Simulation summary

A Zn atom (bonded to 2 C, and to O and 2 Zn of the surface) of intact adsorbed ZnEt2 on hydroxylated (0001) surface of wurtzite ZnO with 5.6 bridging OH groups per nm² (coverage 0.92 per nm²) was studied in HSE06 ΔSCF on r2SCAN+rVV10 geometries (remark: its lab check passed, but had no case like this; the slab has an unscreened polarization field; the slab's own field lowers the top's lines by roughly 0.2 eV against the substrate's; its calibration, in a metal, may not carry over; at best metastable, as a reacted form is lower; a bond of the surface opens), where its Zn 2p3/2 BE (vs. E_vac of the adsorbate-free surface, one-point calibration to experiment) equals 1025.23 eV.
An added Zn atom (bonded to 4 O at 1.92 to 2.00 Å; 5.2 Å into the amorphous Al2O3 from the interface) at Zn on Al's site (charge -1; 5.2 Å into the amorphous Al2O3 from the interface) in a stack of non-crystalline Al2O3 layer over a non-crystalline InGaZn4O7 underlayer was studied in HSE06 ΔSCF (remark: atoms' shifts narrowly missed their lab check; one small model of the interface), where its core-level Zn 2p3/2 binding energy (on a scale that puts the mean O 1s line of the amorphous Al2O3 at 531 eV, calibrated to one measured line of each element) equals 1021.45 eV.
Within PBEsol ΔSCF on r2SCAN+rVV10 geometries, a surface Zn atom (bonded to 3 S, and to N of the adsorbate; 0.2 Å below the adsorbate-free surface's top heavy atom) beside intact adsorbed aniline on bare zinc-blende ZnS(110) (coverage 0.82 per nm²) (remark: its lab check passed, but had no case like this; its calibration, in a metal, may not carry over) is found to have a Zn 2p3/2 BE (vs. E_vac of the adsorbate-free surface, one-point calibration to experiment) of 1027.03 eV.